{"compound": "loss of Cl⁻ from ZnClBr on gas-phase electron attachment to leave neutral ZnBr", "method": "B2GP-PLYP-D3(BJ)//ωB97X-D3(BJ)", "remark": "not checked against measurements", "thermochemical threshold energy at 0 K [eV]": 0.77}
{"compound": "clean Ru(0001) surface", "system": "reaction Ru(EtCp)(NC4H4) → Ru(EtCp)* + NC4H4* (Ru(EtCp)(NC4H4) = (ethylcyclopentadienyl)(pyrrolyl)ruthenium) at a full inhibitor layer of (dimethylamino)trimethylsilane (bound by SiMe3(NMe2) → SiC5H14N* + ½ H2; 1.9 per nm²), 1.57 nm² cell, gas at 10 Pa", "method": "transition-state theory on optB88-vdW//r2SCAN+rVV10", "remark": "not checked against measurements; from a constrained structure, not a true saddle; the inhibitors move aside, over an unknown barrier; the top may be a constrained point on the way into the layer; with estimated vibrations", "log10 of the rate constant of the reaction from the adsorbed state in s⁻¹ (250 °C)": 8.7}
{"compound": "bare Si(100), with buckled dimers (p(2×2))", "system": "C atom (in CO; bonded to O, and to Si of the surface) of reacted Mo(CO)6 (split into C5MoO5 (on Si) and CO (on Si)), coverage 0.85 per nm²", "method": "r2SCAN on r2SCAN+rVV10 geometries", "remark": "other products may be lower", "Bader charge of C (ground state) [e]": 0.65}
{"compound": "monoclinic HfO2 of space group P21/c doped with Gd (6.25% of cation sites) and Sc (6.25% of cation sites), compensated by vacancies on 3.12% of O sites", "system": "stress-free, one quasi-random Hf28Gd2Sc2O62 cell", "method": "r2SCAN+rVV10", "mean static permittivity (at fixed strain)": 17.2, "lowest principal static permittivity (at fixed strain)": 14.7, "middle principal static permittivity (at fixed strain)": 17.5, "highest principal static permittivity (at fixed strain)": 19.2}
{"compound": "CH3N(CH3)CH2C(CH2)O(ads) → CH3N(CH2)CH2C(CH2)O(ads) + H(ads) on the Cu(111) surface", "method": "r2SCAN+rVV10//rev-vdW-DF2", "remark": "not checked against measurements", "reaction energy (each species adsorbed separately) [eV]": 0.58}
{"compound": "anatase TiO2 co-doped with 1 Mg on Ti and 2 F on O sites per 16 formula units", "system": "lowest arrangement found, stress-free, space group C2", "method": "HSE06 on r2SCAN+rVV10 geometries", "remark": "not checked against measurements", "calculated band gap [eV]": 3.68}
{"compound": "gas-phase dissociative electron attachment e⁻ + BF3(NCMe) → BF2(NCMe) + F⁻", "system": "NCMe: acetonitrile", "method": "CCSD(T)//ωB97X-D3(BJ)", "remark": "not checked against measurements", "thermochemical threshold energy at 0 K [eV]": 2.67}
{"compound": "crystalline InGaZnO4 (R3m) at a substitutional W doping level of 1.4×10²¹/cm³ (In-site fraction 11.1%)", "system": "crystal with Ga and Zn in separate layers, periodic array of neutral dopants, at the undoped r2SCAN lattice, site symmetry m", "method": "r2SCAN meta-GGA", "remark": "not checked against measurements; the cell's shape limits the site symmetry", "mean nearest-neighbor distance of W [Å]": 2.101, "shortest nearest-neighbor distance of W [Å]": 2.085, "longest nearest-neighbor distance of W [Å]": 2.125, "displacement of W from the lattice site [Å]": 0.01, "mean nearest-neighbor distance of the replaced atom in the undoped host [Å]": 2.188}
{"compound": "pristine monoclinic HfO2(001)", "system": "surface Hf atom (bonded to 6 O; 0.9 Å below the adsorbate-free surface's top heavy atom) beside reacted SiMe3Cl (split into C3H9Si (on O) and Cl (on Hf)), coverage 0.95 per nm²", "method": "r2SCAN ΔSCF on r2SCAN+rVV10 geometries", "remark": "its lab check passed, but had no case like this; the surface is metastable, as it has a lower form; its calibration, in a metal, may not carry over; other products may be lower; less sure for a transition metal in a compound", "core-level Hf 4f7/2 binding energy (from the vacuum level of the adsorbate-free surface, calibrated to one measured line) [eV]": 22.12}
{"compound": "Sc3GaC", "space_group": "Pm-3m", "method": "r2SCAN + Boltzmann transport with electron-phonon scattering", "remark": "this method missed its lab check; its Fermi surface is small, so slight doping could change this greatly", "phonon-limited resistivity at 295 K [μΩ cm]": 40.6, "electron mean free path at 295 K, as ρλ over the phonon-limited resistivity [nm]": 61.8}
{"compound": "atomic Sc adsorbed on Al/Sc-terminated Al3Sc(111)", "method": "rev-vdW-DF2", "shortest bond from adsorbate Sc to surface Al [Å]": 2.72}
{"compound": "a-InGaZnO4 at a low density of 4.75 g/cm³", "system": "In atom (bonded to 4 O at 2.01 to 2.07 Å), defect-free, quenched sample 2", "method": "r2SCAN with semicore states", "remark": "such values missed their lab check, which had only other elements; a learned potential made the glass", "quadrupole coupling C_Q of ¹¹⁵In [MHz]": 283}
{"compound": "3C-SiC", "space_group": "F-43m", "system": "V on Si's site, charge +1, no free-carrier scattering, 1e20 defects/cm³", "method": "PBEsol (partly with r2SCAN force constants) + T-matrix and Boltzmann transport", "remark": "the same calculation in r2SCAN missed its lab check on dopants that give free carriers; the defect's scattering is probably a little low; may not be converged in the phonon mesh; from a small supercell, whose images affect the defect strongly", "lattice thermal conductivity at 200 K [W/(m K)]": 409, "lattice thermal conductivity at 400 K [W/(m K)]": 199, "lattice thermal conductivity at 600 K [W/(m K)]": 136}
{"compound": "TiO2 in the rutile structure", "system": "(111) film strained 25% of the way to the lattice of IrO2, space group C2/m, the ideal rutile cell's axes a ≤ b, single domain at 0 K and fixed strain", "method": "r2SCAN+rVV10 with PBEsol's Born charges and ε∞", "remark": "this method missed its lab check; its symmetry isn't settled; undoped rutile TiO2 comes out much too soft", "mean static permittivity": 292, "static permittivity normal to the film": 321, "static permittivity along a": 230, "static permittivity along b": 230, "static permittivity along c": 416}
{"compound": "isolated neutral C–Cr atom pair", "system": "lowest electronic state found, head-on collision, by centre-of-mass energy", "method": "scalar-relativistic LDA", "remark": "not checked against measurements", "distance of closest approach (at 1000 eV) [Å]": 0.3297, "distance of closest approach (at 3000 eV) [Å]": 0.203}
{"compound": "the reaction SiH2I2* → SiH2I* + I* on Si-terminated TaSi2(10-12)", "method": "harmonic transition-state theory on r2SCAN+rVV10//rev-vdW-DF2", "remark": "the same calculation in rev-vdW-DF2 missed its lab check on barriers; the surface itself rearranges; it probably has a faster way to split", "log10 of the backward rate constant in s⁻¹ (300 °C, per site at unit coverages)": 3.3}